Computed values

formula, space group, functional, volume [Å³ per atom]
ScGaAl2N4, P2/m, LDA, 9.0
BaO, P42/mnm, GGA-PBEsol, 26.4